Calculated properties

crystal  symmetry  system  method  average volume per atom [Å3/atom]
tetragonal V2FeAu  P4/mmm, no. 123  -  PBEsol  13
Al4PAs2Sb  Pmm2  +2.4% uniaxial strain along [100]  PBEsol  24